First-principles data

Compound	System	Method	Remark	Result
atomic S on the Nb(110) surface	1.6 S atoms/nm², most stable site	rev-vdW-DF2	this method missed its lab check on pure metals	adsorption energy (S taken from gaseous H2S minus H2, negative if exothermic) -3.36 eV
H_ad on the (10-11) face of Ru	1.5 H atoms/nm², most stable site	rev-vdW-DF2	this method missed its lab check on pure metals	adsorption energy (H taken from gaseous ½ H2, negative if exothermic) -0.62 eV
one NH3 molecule on free-standing monolayer h-BN with a pyrene-shaped 16-atom pore (four fused rings) whose 10 edge atoms are each terminated by one H	the relaxed defect's two sides differ, and one is called the upper	rev-vdW-DF2 on r2SCAN+rVV10 geometries	r2SCAN+rVV10 missed its lab check on the few such cases measured	adsorption energy (in its physisorption well on the way out below, negative if bound) -0.310 eV; adsorption energy (in its physisorption well on the upper side on the way in, negative if bound) -0.320 eV
atomic H on the Al-terminated NiAl(100) surface	1.5 H atoms/nm², most stable site	rev-vdW-DF2	this method missed its lab check on pure metals; the clean slab may be magnetic	adsorption energy (H taken from gaseous ½ H2, negative if exothermic) -0.52 eV
atomic H on the Si/Ti-terminated C54-TiSi2(131) surface	axes a < b < c, 1.4 H atoms/nm², most stable site	BEEF-vdW on rescaled rev-vdW-DF2 geometries	the same calculation in rev-vdW-DF2 missed its lab check on pure metals	adsorption energy (H taken from gaseous ½ H2, negative if exothermic) -0.13 eV
adsorbed B atom on RuAl(110) with mixed Al–Ru termination	1.3 B atoms/nm², most stable site	rev-vdW-DF2	this method missed its lab check on pure metals	adsorption energy (B taken from gaseous BH3 minus 3/2 H2, negative if exothermic) -1.32 eV
one Ar atom on free-standing pristine monolayer 1H-WSe2	-	RPBE-D3(0) on r2SCAN+rVV10 geometries	r2SCAN+rVV10 missed its lab check on the few such cases measured	adsorption energy (in its physisorption well, negative if bound) -0.127 eV
clean β2(2×4) reconstruction of InAs(001)	reaction As2(g) → As2* (adsorption of a growth species), 2.96 nm² cell	r2SCAN+rVV10	not checked against measurements	adsorption energy (negative if bound) -1.32 eV